First-principles data

LAK + Boltzmann transport predicts that fcc Al(100) slab with one F adsorbate atom per surface supercell (lateral cell area of 128 Å²) (remark: the same calculation in r2SCAN missed its lab check) has a degree of diffuse electron scattering, 1 - p (0 when purely specular) of 0.170, a one surface's contribution to (ρ − ρ0)d in a thick film of 1.97 μΩ cm nm, a diffuse scattering cross section per defect of 13.0 Å² and an added resistivity × thickness versus the clean surface, scaled to one defect per nm² of 1.50 μΩ cm nm.
rev-vdW-DF2 predicts that the band of the Ge-Si stretch of SiH3 bonded to Ge (2 modes per cell) at the reacting site after the step Si2H6(g) → SiH3* + SiH3* (at the two atoms of one dimer (bare Ge and bare Ge)) on (2×1) Ge(001) with H termination everywhere else (in-plane cell area of 2.6 nm²) (remark: the product may have lower forms) has an intensity-weighted mean harmonic frequency of 332 cm-1.
r2SCAN-D4//ωB97X-D3(BJ) predicts that the gas-phase dissociation Mg(NH2)(OtBu) → Mg(OtBu) + NH2 (remark: not checked against measurements) has a 0 K bond dissociation energy of 3.29 eV.
HSE06 on r2SCAN+rVV10 geometries gives a periodic (001) heterostructure of alternating SrTiO3 and LaAlO3 perovskite layers (alternating 2 and 2 cation planes, zero stress) (remark: not checked against measurements) a formation energy relative to 0.5 perovskite SrTiO3 + 0.5 perovskite LaAlO3 of 45.4 meV per formula unit.
PW6B95-D3(BJ)//ωB97X-D3(BJ) gives the gas-phase abstraction TiCpCl3 + H → TiCpCl2 + HCl (remark: the same calculation in ωB97M-V missed its lab check on transition metals' reaction enthalpies) a H(products) − H(reactants) at 298 K of -88.0 kJ/mol.
DD-RSH-CAM predicts that Sc on Ge's site in GeSi3 in P-4m2 (an ordered alloy) (remark: a charge may not be stable; this method missed its lab check on levels) has a ZPL energy for electron capture by the 0 charge state of 0.62 eV, a lattice relaxation energy for electron capture by the 0 charge state of 0.17 eV, an average vibrational quantum for electron capture by a centre of charge 0 of 26 meV, a lower limit on the Huang–Rhys factor for electron capture by a center of charge 0 of 6.4, a classical barrier for nonradiative electron capture in the 0 charge state of 0.30 eV and an emission maximum assuming radiative electron capture by a center of charge 0 of 0.45 eV.
r2SCAN meta-GGA predicts that an O atom (bonded to 1 In, 1 Ga and 2 Zn at 1.87 to 2.30 Å) in non-crystalline InGaZnO4 formed by cooling at 270 kelvin per picosecond (quenched structure 5, no defects) (remark: such values missed their lab check; a learned potential made the glass) has an oxygen-17 quadrupolar coupling C_Q of -2.26 MHz and a quadrupolar asymmetry parameter ηQ of 0.39.
r2SCAN+rVV10 predicts that ZrO2, tetragonal, S.G. P42/nmc, N on 3.12% of anion sites, compensating O vacancies on 1.56% of O sites (constrained to polar-phase (111) (ε_biaxial = +2%), own most stable orientation, Zr32O61N2 per cell) (remark: the tetragonal cell is distorted, and is tetragonal only on average) has a ⟨Z*⟩ of Zr of 5.36 e, a ⟨Z*⟩ of O of -2.70 e and a ⟨Z*⟩ of N of -3.33 e.